DFT results

Calculations on an O atom (neighbours Ga at 1.84 Å (which has 4 O), Ga at 1.88 Å (4 O), In at 2.08 Å (5 O); 3.06 Å from the defect) at interstitial H (charge -1; as H on metal; nearest metals In at 1.7 Å, In at 2.0 Å, Ga at 3.2 Å, Ga at 3.5 Å and In at 3.5 Å) in a-InGaO (In:Ga = 1:1) with r2SCAN ΔSCF (remark: not checked against measurements; a learned potential made the glass; usually not the lowest form at this charge; includes a lasting rearrangement of the glass; without the cell's charged background, about 0.2 eV higher per unit of positive charge) yield an O 1s XPS binding energy shift vs. the mean over O atoms in the defect-free film of 0.58 eV.

With LAK ΔSCF on r2SCAN geometries, we obtain for an O atom (neighbours Ga at 1.88 Å (which has 4 O), Ga at 1.89 Å (4 O), Ga at 1.95 Å (5 O); 1.97 Å from the defect) at an O vacancy (charge +2; the missing O was bonded to 2 Ga; nearest metals Ga at 2.4 Å, Ga at 2.7 Å, Ga at 3.0 Å, Ga at 3.3 Å and Ga at 3.5 Å) in a-Ga₂O₃ (remark: not checked against measurements; a learned potential made the glass; without the cell's charged background, about 0.2 eV higher per unit of positive charge) an O 1s XPS binding energy shift vs. the mean over O atoms in the defect-free film of 0.74 eV.

With r2SCAN ΔSCF, we obtain for an O atom (neighbours Ga at 1.80 Å (which has 4 O), Ga at 1.91 Å (5 O), In at 2.18 Å (5 O); 1.93 Å from the defect) at an O vacancy (charge +2; the missing O was bonded to 1 In, 2 Ga and 1 Zn; nearest metals Ga at 2.1 Å, In at 2.2 Å, Ga at 2.3 Å, Zn at 2.4 Å and Ga at 3.6 Å) in a-InGaZnO₄ obtained at a quenching rate of 270 K ps⁻¹ (remark: not checked against measurements; a learned potential made the glass; without the cell's charged background, about 0.2 eV higher per unit of positive charge) an O 1s XPS binding energy shift vs. the mean over O atoms in the defect-free film of 1.01 eV.

Calculations on Ge on Si's site next to a vacancy of Si in alpha-quartz SiO2 (space group P3221) (charge 0, atom: O with 2 O at 1.45 to 1.46 Å, part of the defect) with HSE06 ΔSCF on r2SCAN geometries (remark: such values missed their lab check) yield an O 1s XPS chemical shift relative to the defect-free host of 3.18 eV.

With PBEsol ΔSCF on r2SCAN geometries, we obtain for an iridium interstitial defect in monoclinic hafnium(IV) oxide (charge +3, atom: O with 1 Ir at 2.05 Å and 3 Hf at 2.13 to 2.22 Å, 2.0 Å from the defect) (remark: such values missed their lab check) an O 1s core-level shift relative to the same site in the perfect crystal of 1.50 eV and a ΔE_B(O 1s) relative to the perfect-crystal O site average of 1.26 eV.

Calculations on an O atom (bonded to Mo, and to 3 Mo of the surface) of intact adsorbed MoO2Cl2 on bare Mo(110) (coverage 0.89 per nm²) with PBEsol ΔSCF on r2SCAN+rVV10 geometries (remark: not checked against measurements; partly dissociated, with a bond stretched by over 18%; at best metastable, as a reacted form is lower) yield a BE(O 1s) + Φ(adsorbate-free surface) − BE(O 1s, O bonded to Mo in MoO₂Cl₂ gas) of -2.62 eV.

Calculations on an O atom (neighbours Ga at 1.84 Å (which has 4 O), Zn at 1.87 Å (3 O), Zn at 1.94 Å (4 O); 2.41 Å from the defect) at an O vacancy (charge +2; the missing O was bonded to 1 Ga and 3 Zn; nearest metals Zn at 2.1 Å, Zn at 2.2 Å, Zn at 2.3 Å, Ga at 2.4 Å and Zn at 3.5 Å) in a-GaZnO (Ga:Zn = 1:5) with HSE06 ΔSCF on r2SCAN geometries (remark: not checked against measurements; a learned potential made the glass; includes a lasting rearrangement of the glass; without the cell's charged background, about 0.2 eV higher per unit of positive charge) yield an O 1s XPS binding energy shift vs. the mean over O atoms in the defect-free film of 0.42 eV.

With LAK ΔSCF on r2SCAN geometries, we obtain for the O atom (of those within 4 Å) whose 1s level changes most at an O vacancy holding one H (charge -1; with two electrons trapped on metals) in amorphous mixed oxide of indium, gallium and zinc in the atomic proportions 5:1:6 (remark: not checked against measurements; a learned potential made the glass; without the cell's charged background, about 0.2 eV higher per unit of positive charge; most sites may ionize in a larger cell; some sites aren't minima in HSE06; some sites include a lasting rearrangement of the glass; most sites are probably less stable than at charge +1) a mean O 1s core-level binding-energy shift over 12 sites (relative to the O mean in the defect-free film) of -0.30 eV, a minimum ΔE_B(O 1s) over 12 sites, referenced to the mean for O in the defect-free film of -1.40 eV and an O 1s core-level shift (CLS) from the mean O 1s BE of the defect-free film, maximum across 12 sites of 0.54 eV.